Simulation summary

Formula  Case  Method  Remark  Result
V_N near the interfaces of Si$_3$N$_4$ on polar-terminated Al$_{0.25}$Ga$_{0.75}$N  0.8 Å into the Al0.25Ga0.75N from interface 2, the N face, (000-1), of Al0.25Ga0.75N against Si3N4, total charge +2, reaction: H in the N vacancy → the vacancy + H on a nearby anion  HISS + transition-state theory with a kT/h prefactor  one path at one site in one model; not checked against measurements  log10 of the zero-point-corrected forward rate per second (at 125 °C) -13.9; log10 of the zero-point-corrected forward rate per second (at 400 °C) -2.7; log10 of the zero-point-corrected reverse rate per second (at 125 °C) -30.5; log10 of the zero-point-corrected reverse rate per second (at 400 °C) -12.5
V_O near the interface of orthorhombic HfO$_2$ with its (100) face on amorphous SiO$_2$  0.3 Å into the orthorhombic HfO2 from interface 1, total charge 0, reaction: the O vacancy + H2 → 2 H on its cations  HSE06 + transition-state theory with a kT/h prefactor  one path at one site in one model; the bonds that change differ from those named; not checked against measurements  log10 of the zero-point-corrected forward rate per second (at 125 °C) -5.3; log10 of the zero-point-corrected forward rate per second (at 400 °C) 2.3; log10 of the zero-point-corrected reverse rate per second (at 125 °C) -9.8; log10 of the zero-point-corrected reverse rate per second (at 400 °C) -0.3
Si DB with Si_2O backbonding near the HfO$_2$/Si(001) interface  0.6 Å into the Si from interface 2, the lower (001) face of Si against HfO2, total charge 0, reaction: Si-H → bare Si + H on a nearby anion  r2SCAN + transition-state theory with a kT/h prefactor  one path at one site in one model; an end point may not be fully relaxed; the same calculation in HSE06 missed its lab check  log10 of the zero-point-corrected forward rate per second (at 125 °C) -6.0; log10 of the zero-point-corrected forward rate per second (at 400 °C) 2.0
an O vacancy near the interface of SiO2 on Si(110)  0.7 Å into the amorphous SiO2 from interface 1, total charge 0, reaction: Si-Si + H2 → Si-H + H-Si  RPBE + transition-state theory with a kT/h prefactor  one path at one site in one model; may include a change elsewhere in the stack; not checked against measurements  log10 of the zero-point-corrected forward rate per second (at 125 °C) -6.0; log10 of the zero-point-corrected forward rate per second (at 400 °C) 1.9; log10 of the zero-point-corrected reverse rate per second (at 125 °C) -13.3; log10 of the zero-point-corrected reverse rate per second (at 400 °C) -2.4
O vacancy close to the Si(001)/Al$_2$O$_3$ interface  6.7 Å into the amorphous Al2O3 from interface 1, the upper (001) face of Si against Al2O3, total charge +1, reaction: H in the O vacancy → the vacancy + H on a nearby anion  r2SCAN + transition-state theory with a kT/h prefactor  one path at one site in one model; not checked against measurements  log10 of the zero-point-corrected forward rate per second (at 125 °C) -15.9; log10 of the zero-point-corrected forward rate per second (at 400 °C) -3.9
gallium dangling bond back-bonded to three nitrogen atoms near the interface of HfO$_2$ with the (0001) surface of GaN  0.7 Å into the GaN from interface 1, the Ga face, (0001), of GaN against HfO2, total charge 0, reaction: Ga-H + HF → Ga-F + H2  RPBE + transition-state theory with a kT/h prefactor  one path at one site in one model; not checked against measurements  log10 of the zero-point-corrected forward rate per second (at 125 °C) 4.4; log10 of the zero-point-corrected forward rate per second (at 400 °C) 8.1; log10 of the zero-point-corrected reverse rate per second (at 125 °C) -1.5; log10 of the zero-point-corrected reverse rate per second (at 400 °C) 4.6